First-principles data

SrAuP in P-6m2 by r2SCAN+SOC (remark: doubtful: it includes the strain energy of another functional's geometry) -> E_form -1.06 eV atom⁻¹
NbMoS2Se2 in Cm by rVV10 -> calculated energy band gap 0.00 eV
(11-20) InGaP2 surface in R-3m, film thickness 9.9 Å by HSE06 -> calculated direct band gap 1.404 eV [experiment: bulk Ga0.5In0.5P (alloy, F-43m): band gap = 1.92 eV (298 K, totally disordered alloy, near 1:1 Ga:In)]
tetragonal silver gallium sulfide by revPBE0 -> calculated largest gap near E_F 3.023 eV, calculated highest occupied to lowest unoccupied eigenvalue gap 3.023 eV [experiment: band gap = 2.56 eV]
PdNiF6 in R-3 by LDA -> maximum local spin moment 1.541 μB
hexagonal MnCoGe by PBEsol+DMFT -> long-time d-shell moment in the paramagnet (maximum over sites) 3.142 μB, highest instantaneous on-site magnetic moment of the d electrons 3.382 μB
Cu4Hg2SnPbSe8 in Imm2 by optB88-vdW (remark: doubtful: it includes the strain energy of another functional's geometry) -> E_form -0.18 eV atom⁻¹
MgY2N in P6_3/mmc, neutral Y antisite on the Mg site, vs. pure elements, 32 atoms/cell by r2SCAN-L (remark: doubtful: it includes the strain energy of another functional's geometry) -> defect formation enthalpy ΔH_f -0.12 eV
GaAl5P6 in R3, Ni incorporated on the Al sublattice (site 2 of 3), 1/20 substitution by DD-RSH-CAM (remark: doubtful) -> calculated largest gap near E_F 1.685 eV, calculated highest occupied to lowest unoccupied eigenvalue gap 0.418 eV
CrCo3, (0001)-oriented slab, thickness: approx. 8 Å by mBEEF (remark: doubtful) -> workfunction 5.01 eV
(100) InGaNSb surface in Pmn2_1, film thickness 11.5 Å by r2SCAN -> calculated direct band gap 0.576 eV
(010) Sc2Mn2Ga2C surface in C2/m, film thickness 8.2 Å by r2SCAN (remark: doubtful: the cells may be in different spin or electronic states, so their differences needn't come from the stated change) -> workfunction 3.63 eV
Cd4MnSe4Te in I-4, P incorporated on the Te sublattice, 1/4 substitution by PBEsol -> total magnetic moment per cell 19 μB, maximum local spin moment 4.113 μB
Ga3Al3AsSb5 in P3m1, Zn incorporated on the Ga sublattice (site 2 of 3), 1/12 substitution by r2SCAN -> unit cell dimension a 4.293 Å, lattice parameter c 21.07 Å, average distance from the dopant site to its 4 nearest neighbors 2.608 Å, per-atom volume change ΔV/V_0 -0.199 %
(100) ScAlGe surface in P4/nmm, film thickness 11.6 Å by r2SCAN+SOC -> mean density of states in a window of roughly ±0.2 eV centred on E_F 0.515 states/eV per atom
zirconium monosulfide (ZrS), (100)-oriented slab, ≈9 Å thick, S → Se substitution at the outermost S sites by HISS -> workfunction 3.42 eV